First-principles data

harmonic transition-state theory on RPBE//rev-vdW-DF2 predicts that H<sub>2</sub>* → 2 H* on O-precovered Ru(0001) (7.9 O/nm²) (1.02 nm² cell) has a log10(k<sub>1</sub>/s⁻¹), forward step, T = 200 °C of 11.6, a log10(k<sub>1</sub>/s⁻¹), forward step, T = 300 °C of 11.8, a log10(k<sub>1</sub>/s⁻¹), forward step, T = 400 °C of 12.0, a log10(k<sub>rev</sub>/s⁻¹) at 300 °C, per site at unit coverages of 11.4 and a decadic logarithm of the reactive sticking coefficient at 300 °C in the absence of blocking by the layer of -2.2. harmonic transition-state theory on optB88-vdW//rev-vdW-DF2 predicts that AlI* + * → Al* + I* on Mo(111), with * a surface site (remark: the same calculation in rev-vdW-DF2 missed its lab check on barriers; the saddle is mainly another motion than the bond's breaking) has a log10(k<sub>1</sub>/s⁻¹), forward step, T = 200 °C of 11.6, a log10(k<sub>1</sub>/s⁻¹), forward step, T = 300 °C of 11.7, a log10(k<sub>1</sub>/s⁻¹), forward step, T = 400 °C of 11.8, a log10(k<sub>rev</sub>/s⁻¹) at 300 °C, per site at unit coverages of 5.8 and a log₁₀ of the surface reaction probability per collision from the gas phase at 300 °C of 0.0. harmonic transition-state theory on RPBE//rev-vdW-DF2 predicts that the decomposition of surface-bound C<sub>2</sub>H<sub>2</sub> to surface-bound CHC and hydrogen adatom on Ir(211) has a log10(k<sub>1</sub>/s⁻¹), forward step, T = 200 °C of 9.4, a log10(k<sub>1</sub>/s⁻¹), forward step, T = 300 °C of 10.1, a log10(k<sub>1</sub>/s⁻¹), forward step, T = 400 °C of 10.6, a log10(k<sub>rev</sub>/s⁻¹) at 300 °C, per site at unit coverages of 5.4 and a log₁₀ of the surface reaction probability per collision from the gas phase at 300 °C of 0.0. harmonic transition-state theory on optB88-vdW//rev-vdW-DF2 gives removal of the CF<sub>3</sub>C(O)CC(CF<sub>3</sub>)O ligand from adsorbed Rh(CF<sub>3</sub>C(O)CC(CF<sub>3</sub>)O) on Rh(111) to form Rh* + CF<sub>3</sub>C(O)CC(CF<sub>3</sub>)O* (remark: the same calculation in rev-vdW-DF2 missed its lab check on barriers) a log10(k<sub>1</sub>/s⁻¹), forward step, T = 200 °C of 8.3, a log10(k<sub>1</sub>/s⁻¹), forward step, T = 300 °C of 9.2, a log10(k<sub>1</sub>/s⁻¹), forward step, T = 400 °C of 9.8 and a log10(k<sub>rev</sub>/s⁻¹) at 300 °C, per site at unit coverages of 11.4.